First-principles data

The complex formed by the F interstitial and the O interstitial in 4H-silicon carbide (4H, q = 0, S = 1/2, approx. Cs point group) was studied in DD-PBE0 on HSE06 geometries (remark: this charge is never the stable one), where its integrated spin density summed over all C sites equals 0.80 electrons, its integrated spin density summed over all F sites equals 0.04 electrons, its integrated spin density summed over all O sites equals 0.06 electrons and its integrated spin density summed over all Si sites equals 0.11 electrons.

A substitutional Cl dopant in diamond (carbon) (+2 charge state, S = 1/2, near-C3v symmetry) was studied in PBEsol on HSE06 geometries, where its integrated spin density summed over all C sites equals 0.80 electrons and its integrated spin density summed over all Cl sites equals 0.20 electrons.

C on O's site next to N on O's site in monoclinic HfO2 (space group P21/c) (charge +2, spin 1/2, on the O site with 3 Hf at a mean 2.08 Å and the O site with 3 Hf at a mean 2.08 Å, about C1 symmetry) was studied in r2SCAN on HSE06 geometries, where its integrated spin density summed over all C sites equals 0.41 electrons, its integrated spin density summed over all Hf sites equals 0.23 electrons, its integrated spin density summed over all N sites equals 0.21 electrons and its integrated spin density summed over all O sites equals 0.15 electrons.

The complex formed by a C substitutional on N and the O interstitial in beta-silicon nitride (q = +2, S = 1/2, 3-fold coordinated N site with a mean Si–N distance of 1.73 Å, approximate C1 symmetry) was studied in HSE06, where its integrated spin density summed over all C sites equals 0.70 electrons, its integrated spin density summed over all N sites equals 0.17 electrons, its integrated spin density summed over all O sites equals 0.05 electrons and its integrated spin density summed over all Si sites equals 0.08 electrons.

Within r2SCAN on HSE06 geometries, the complex formed by a C substitutional on Si and a native O interstitial in low quartz (silica) (-1 charge state, S = 1/2, symmetry close to C1) (remark: this charge is never the stable one) is found to have an integrated spin density summed over all C sites of 0.00 electrons, an integrated spin density summed over all O sites of 1.02 electrons and an integrated spin density summed over all Si sites of -0.02 electrons.